First-principles data

crystal  system  functional  remark  density of atomic contacts across the interface between film-side O and electrode-side Ir [per nm²]  shortest contact distance between film O and electrode Ir atoms [angstrom]  average O(film)–Ir(electrode) bond length [angstrom]  density of atomic contacts across the interface between film-side Hf and electrode-side Ir [per nm²]  shortest contact distance between film Hf and electrode Ir atoms [angstrom]  average Hf(film)–Ir(electrode) bond length [angstrom]
Hf0.5Zr0.5O2(001) thin-film capacitor (monoclinic P21/c phase, Ir(110) electrodes, short-circuited)  8 cation planes thick, ordered alloy, clamped to the polar phase's lattice, twofold axis a along the polar phase's long axis, fcc Ir strained to fit the film, abrupt single-domain model, at the wider of its two interfaces  r²SCAN+rVV10  not checked against measurements  6.3  1.93  2.02  11.4  2.82  3.23